Calculated properties

Ba4Se3SI4 (C2) by DFT (PBEsol) (remark: doubtful) -> static dielectric constant κ 9.2
ZrCu2Zn (Fm-3m) by HSE06 hybrid DFT (remark: without LO-TO splitting) -> highest phonon wavenumber at q = 0 (without LO–TO splitting) 220 cm^-1
Hf2Sn (I4/mcm), keeping the Hf2Ge lattice by HSE06 hybrid DFT -> DOS within ~0.2 eV of E_F 0.272 states/eV per atom
beta″-MgAl3, keeping the MgGa3 lattice by DFT (PBEsol) -> electron-phonon coupling constant λ 0.428, electron mean free path (EMFP) at 300 K 16.86 nm
SrMg2Ti2O7 (Imm2), P = 4 GPa by DD-r2SCANH+SOC -> computed minimum vertical band gap 5.165 eV
cubic Na3Sb (Fm-3m), (001) biaxial strain, ε = +1.5% by r2SCAN meta-GGA -> energy difference ΔE with respect to the unstrained lattice 0.238 meV per atom, mean in-plane stress σ_∥ (positive = tensile) 0.224 GPa
PdSi (P4/nmm) by DFT (PBEsol) (remark: without LO-TO splitting) -> highest phonon wavenumber at q = 0 (without LO–TO splitting) 357 cm^-1
Zn2GeTe4 (I-42m), -0.75% [100] uniaxial strain by HSE06 hybrid DFT (remark: without LO-TO splitting) -> highest phonon wavenumber at q = 0 (without LO–TO splitting) 233 cm^-1
CdY4Se7 (Cm), keeping the MgY4Se7 lattice by r2SCAN meta-GGA -> lowest optical phonon frequency at Γ (imaginary shown as negative) 45.33 cm^-1, average ε_∞ 7.686, orientationally averaged refractive index in the long-wavelength limit 2.772
zircon-type ScVO4 by HSE06 hybrid DFT -> E_form -3.05 eV per atom
MgZn2Cd3Se3Te3 (Cm) by DFT (PBEsol) (remark: doubtful: the gap is so narrow that the bands may be inverted) -> m_e* 0.07 m0
PtI2Br2 (P2/m) by r2SCAN+D3(BJ) (remark: without LO-TO splitting) -> highest phonon wavenumber at q = 0 (without LO–TO splitting) 220 cm^-1
In3AlO6 (P-6m2) by HSE06 hybrid DFT -> cell length a 3.412 Å, cell length c 12.09 Å, volumetric mass density 6.368 g/cm3, avg. NN distance r_NN 2.020 Å, shortest center-to-vertex distance in the Al coordination polyhedron 1.834 Å, distance from Al to its farthest first-shell neighbor 1.970 Å
SnPbCl2I2 (P-1) by rVV10 -> V/N 35.6 Å^3/atom
Ca2MgAl2Se6 (P1) by PET-OMat-S (machine-learned potential) (remark: doubtful: the cell and its end members may not have kept one structure) -> alloy formation enthalpy from the R3 parent compounds Mg3Al2Se6 and Ca3Al2Se6 19.40 meV per atom
CaBO3 (P1) by DFT (PBEsol) -> V/N 11.8 Å^3/atom
TiPtGe (P-6m2) by DFT-LDA -> in-plane ρ_0 × λ (⊥ c) 27.65 10⁻¹⁶ Ω m², ρ_0 × λ (∥ c) 13.15 10⁻¹⁶ Ω m²
InSb3STe5 (Pm), on the lattice of BiSb3STe5 by r2SCAN+D3(BJ) -> lowest optical phonon frequency at Γ (imaginary shown as negative) 32.27 cm^-1
TiVCo2Sb2 (P-4m2) by r2SCAN meta-GGA -> V/N 16.5 Å^3/atom
Ru4NiRh3P4 (P-43m) by SevenNet-0 (machine-learned potential) -> Hill shear modulus 55.28 GPa, polycrystalline Young's modulus (Hill) 154.1 GPa, elastic tensor component C11 344.4 GPa, elastic tensor component C12 191.3 GPa, elastic tensor component C44 44.38 GPa, Poisson's ratio from the Hill-averaged bulk and shear moduli 0.394
TaTiSiC3 (P3m1) by HSE06 hybrid DFT -> DOS within ~0.2 eV of E_F 0.256 states/eV per atom, Hill shear modulus 72.47 GPa, polycrystalline Young's modulus (Hill) 194.3 GPa, elastic tensor component C11 355.1 GPa, elastic tensor component C12 131.9 GPa, elastic tensor component C13 118.7 GPa
CaPdAg4 (F-43m), (111) biaxial strain, ε = -0.5% by DFT (PBEsol) -> DOS within ~0.2 eV of E_F 0.259 states/eV per atom, energy difference ΔE with respect to the unstrained lattice 0.469 meV per atom, mean in-plane stress σ_∥ (positive = tensile) -0.824 GPa
Hg3Cd3SeTe5 (P3m1) by DFT-LDA -> E_form -0.25 eV per atom
zincite (ZnO), +1% [1-100] uniaxial strain by r2SCAN meta-GGA -> average transverse strain -0.371 %